First-principles data

| compound | space group | functional | remark | result |
|---|---|---|---|---|
| FrLiNd2O4 | Cmcm | r2SCAN | 4f levels left out | energy above hull (E_hull) 0.0 meV/atom; density 7.02 g/cm^3; formation energy with SOC -2.845 eV/atom |
| Sc6C2Se3S | C2/m | r2SCAN | - | hyperbolic bandwidth 0.33 eV; absorptive part ε_2 of the interband dielectric function averaged from 800 to 2500 nm 1.1 |
| Ni₃Pd₃S₈ | R3̄m | r2SCAN | - | second-order elastic constant C11 155 GPa; second-order elastic constant C12 92.0 GPa; second-order elastic constant C13 93.8 GPa; second-order elastic constant C33 168 GPa; second-order elastic constant C44 28.6 GPa; second-order elastic constant C14 2.3 GPa |
| CdNpF₆ | R3̄ | r²SCAN shifted to the HSE06 gap | - | direct absorption onset at α = 1 μm⁻¹ 4.43 eV; computed absorption threshold measured from the band-gap energy 0.18 eV; direct absorption onset at α = 10 μm⁻¹ 7.47 eV; 589 nm absorption coefficient due to k-conserving transitions 0.00 per μm; ideal solar conversion efficiency of a 0.5 micron thick PV cell without phonon-assisted absorption 0.0 % |
| perovskite NaWO₃ | - | r²SCAN+U | - | imaginary part of the interband dielectric function at 0.5 eV 2.3; imaginary part of the interband dielectric function at 0.75 eV 22; imaginary part of the interband dielectric function at 1 eV 34; imaginary part of the interband dielectric function at 1.25 eV 9.8; imaginary part of the interband dielectric function at 1.5 eV 3.9; imaginary part of the interband dielectric function at 2 eV 1.2 |
| Ca₃Mn₂Cu₂Sb₄ | P3̄m1 | r2SCAN | - | shear modulus G 33.7 GPa; elastic modulus (E) 83.5 GPa; Poisson ratio 0.24; density 5.17 g/cm^3; K 51.4 GPa; elastic anisotropy index Aᵁ 0.22 |
| BiV₅O₁₀ | C2/m | r²SCAN+U | - | magnetic moment per atom 0.4 μB per atom |
| Bi₄O₄ICl₃ | P4mm | r²SCAN shifted to the HSE06 gap with spin–orbit coupling | - | computed absorption threshold measured from the band-gap energy 0.68 eV; direct absorption onset at α = 10 μm⁻¹ 3.25 eV; 589 nm absorption coefficient due to k-conserving transitions 0.00 per μm; ideal solar conversion efficiency of a 0.5 micron thick PV cell without phonon-assisted absorption 7.7 % |